NaHgF3 (R3c, #161), (11-20) face, 8.8-Å-thick slab by PET-MAD-S 1.6 (machine-learned potential) => surface energy 0.33 J/m²
Fe5Co3 (I4/mmm, #139), (100) face, 4.0-Å-thick slab by PET-OMat-S (machine-learned potential) => surface energy 2.38 J/m²
perovskite YFeO3, (100) face, 11.1-Å-thick slab by PBEsol => surface energy 1.12 J/m²
FeAlO4 (I41md, #109), (100) face, 9.3-Å-thick slab by r2SCAN (remark: not the ground state; doubtful: it includes the strain energy of another functional's geometry) => surface energy 0.96 J/m²
TaTiSi2 (R-3m), (11-20) surface, 7.1 Å film by r2SCAN => surface energy 1.93 J/m²
fcc RuH, (110) face, 8.4-Å-thick slab by HSE06 (remark: doubtful: it includes the strain energy of another functional's geometry) => surface energy 2.44 J/m²
LaYPd2In4 (Amm2), (010) surface, 11.4 Å film by r2SCAN => surface energy 1.09 J/m²
V8Ni (I4/mmm, #139), (100) face, 17.4-Å-thick slab by MACE-MPA-0 (machine-learned potential) => surface energy 2.90 J/m²
TiCoAl (Cmcm, #63), (001) face, 6.0-Å-thick slab by mBEEF (remark: doubtful: it includes the strain energy of another functional's geometry) => surface energy 2.15 J/m²
ordered Hg0.2Zn0.8Te (I-4m2, #119), (100) face, 8.7-Å-thick slab by HSE06 => surface energy 0.23 J/m²
WRu5 (P-62m, #189), (10-10) face, 12.2-Å-thick slab by TM (remark: doubtful: it includes the strain energy of another functional's geometry) => surface energy 3.88 J/m²
ScBi2AlO6 (P21/c, #14), (010) face, 11.2-Å-thick slab by PBEsol => surface energy 0.98 J/m²